gallium arsenide [#216], Zn_i at the As core of the Lomer edge dislocation, Burgers vector 1/2⟨110⟩, line along ⟨110⟩, glide plane (001), core structure: 5/7 ring, one defect per 16.0 Å of line / DFT-r2SCAN (remark: the crystal between the cell's cores is strongly sheared) / Zn nearest-neighbour distance at the dislocation core (q = 0): 2.40 Å / Löwdin charge on Zn at the dislocation core in charge state 0: 1.21 e / separation between the most favourable binding site and the centre of the dislocation core in charge state 0: 3.6 Å / Voronoi excess volume, before segregation, of its most favourable core site at charge 0: 11.6 %
single extra Zn atom in B- and P-containing silicate glass (BPSG) with 3 B and 2 P per 14 Si, in the +2 charge state, mean over the most stable site of each cell / DFT-r2SCAN (remark: this method missed its lab check; the glass is a bond-switching model) / d_min(Zn–X), X = any neighbouring atom: 1.87 Å